Simulation summary

Mn₂Ge [P6₃/mmc]
functional: PBEsol+DMFT
calculated E_g: 0.00 eV

Ga₅AlB₂N₈ [P3m1], under 3 GPa pressure
functional: DFT-PBEsol
reciprocal of the direction-averaged inverse hole effective mass: 0.654 m_0

Li3PSe4 [Pmn21]
functional: PET-OMAD-S (machine-learned potential)
remark: without LO-TO splitting
ω_max(Γ): 444 cm⁻¹

BaCaTaNbO6 [F-43m], +2% uniaxial strain along [001]
functional: optB88-vdW
calculated E_g: 0.00 eV